First-principles data

Task: estimate the r2SCAN+rVV10 result for a free-standing (010) film of 6 cation layers cut from antipolar orthorhombic (Pbca) Hf0.5Zr0.5O2 (indexed on a 10.0 × 5.2 × 5.1 Å cell, Hf and Zr in alternate planes, at +1.5% biaxial strain, bare) (remark: not checked against measurements).
Answer: in-plane normal stress of the equally strained bulk along the 5.14 Å lattice vector (positive in tension) 6.47 GPa, yy component of the bulk stress tensor at equal strain (x along the 5.14 Å cell vector, z along the film normal, positive for tension) 6.00 GPa, σ$_{12}$ magnitude for bulk material strained to match the film (axis 1 along the 5.14 Å cell edge, axis 2 in-plane) 0.00 GPa, surface stress component parallel to the 5.14 Å lattice vector (positive = tensile) -2.22 N/m, tension-positive surface stress at right angles to the cell's 5.14 Å side -3.87 N/m and magnitude of the surface stress f$_{xy}$ (x along the 5.14 Å cell edge) 0.00 N/m

Task: estimate the r2SCAN+rVV10 result for a freestanding (001)-oriented ZrO$_2$ thin film 6 cation layers thick, cut from the ferroelectric orthorhombic Pca2_1 phase (ε$_{biaxial}$ = +1.5%, 1 OH⁻(ads) on P+ and 1 H⁺(ads) on P− per cell of area 27 Å², polar axis ∥ [001]) (remark: not checked against measurements).
Answer: in-plane normal stress of the equally strained bulk along the 5.14 Å lattice vector (positive in tension) 6.47 GPa, yy component of the bulk stress tensor at equal strain (x along the 5.14 Å cell vector, z along the film normal, positive for tension) 6.05 GPa, σ$_{12}$ magnitude for bulk material strained to match the film (axis 1 along the 5.14 Å cell edge, axis 2 in-plane) 0.02 GPa, surface stress component parallel to the 5.14 Å lattice vector (positive = tensile) 1.53 N/m, tension-positive surface stress at right angles to the cell's 5.14 Å side -0.27 N/m and magnitude of the surface stress f$_{xy}$ (x along the 5.14 Å cell edge) 2.30 N/m